Computed values

Ba1 F6 Pb2 (space group P3̄1m, trigonal) / r2SCAN meta-GGA / ΔE_f -3.0 eV atom⁻¹
Be(OH)F (space group Pmn21), gap: G0W0 / the Bethe-Salpeter equation (on r²SCAN's bands) / lowest singlet exciton binding energy from the Bethe–Salpeter equation 1.524 eV / splitting between the lowest singlet and the lowest bright exciton 0.000 meV / total oscillator strength of the lowest bright exciton 0.69 per nm³ / E(S_1) − E(T_1) 309.3 meV